Simulation summary

compound, case, method, distance from Ta to O (the nearest O) [Å], stretching force constant between Ta and O (the nearest O) [eV/Å²], distance from Ta to O (the 2nd nearest O) [Å], stretching force constant between Ta and O (the 2nd nearest O) [eV/Å²], distance from Ta to O (the 3rd nearest O) [Å], stretching force constant between Ta and O (the 3rd nearest O) [eV/Å²]
m-HfO2, "Ta-for-Hf substitution (Ta(Hf)), q = +1", r2SCAN, 1.95, 11.2, 1.97, 8.5, 2.06, 5.3